Formula  Space group  Case  Functional  Remark  Result
MnZn₄S₅  P3m1, no. 156  -2.4% biaxial strain in the (11-20) plane  PBEsol  -  magnetic moment per atom 0.50 Bohr magnetons per atom
La₃Pb₇  Cmmm, no. 65  -  PBEsol  -  density of states within about 0.2 eV of the Fermi energy 0.572 states/eV per atom
HfZr3O8  P-4m2  +3.6% shear strain between [110] and [001]  PET-OMat-S (machine-learned potential)  -  E(ε) − E(0) 0.689 meV atom⁻¹; τ 0.557 GPa
Re₂MoO₉  Cmmm, no. 65  -  PW91  -  ΔHf -1.85 eV atom⁻¹
ZnGeN₂  R3m, no. 160  +1.6% biaxial strain in the (0001) plane, other dimensions held  LDA  -  avg. NN distance rNN 1.875 Å; minimum first-shell coordination distance d_min of Ge 1.780 Å; longest Ge bond length in the first coordination shell 1.979 Å
KCuCl₂  P4/mmm, no. 123  -  PBEsol  doubtful: it includes the strain energy of another functional's geometry  ΔHf -0.86 eV atom⁻¹
Ag2Cu2Al  R3m  -  PBEsol  -  lattice constant a 2.780 Å; c-axis lattice parameter 32.26 Å; mass density 8.533 g/cm^3; avg. NN distance rNN 2.606 Å; minimum first-shell coordination distance d_min of Cu 2.507 Å; longest Cu bond length in the first coordination shell 2.780 Å
LiSbSe₂  Cm, no. 8  -  PBE  doubtful: the gap is so narrow that the bands may be inverted  electron band mass 0.07 m0